Computed values

Calculations on Na2ZnGe in Cmcm with HSE06+SOC yield an equilibrium electron-hole pair density of the undoped crystal at 300 K of 2.4e+19 per cm³, an equilibrium electron-hole pair density of the undoped crystal at 600 K of 4.5e+19 per cm³ and an equilibrium electron-hole pair density of the undoped crystal at 900 K of 7.7e+19 per cm³.